Calculations on ordered Hf0.5Zr0.5N in R-3m (temperature: 1600) with PET-MAD corrected by r²SCAN, by classical dynamics yield an average linear CTE (300–1600 K, MD with a DFT-corrected MLIP) of 8.8 ×10⁻⁶ K⁻¹.